First-principles data

According to GGA-PBEsol, Rb2LiAu3 (P-3m1) (remark: doubtful: it includes the strain energy of another functional's geometry) has an enthalpy of mixing ΔH_mix from the Pm-3m end members RbAu and LiAu of 26.78 meV atom⁻¹.